DFT results

When Ga$_{2}$LuYTe$_{6}$ (#8) is calculated with LDA (remark: doubtful: it includes the strain energy of another functional's geometry), the mixing energy relative to LuGaTe$_{3}$ and YGaTe$_{3}$ in the Cmc21 structure is 0.364 meV per atom.